Calculated properties

crystal; space group; method; ordinary index n_o at 589 nm (E ⊥ c); refractive index for 589 nm light polarised parallel to the c-axis
Br₃InK; P3̄, trigonal; r2SCAN+rVV10 shifted to the HSE06 gap; 1.94; 2.08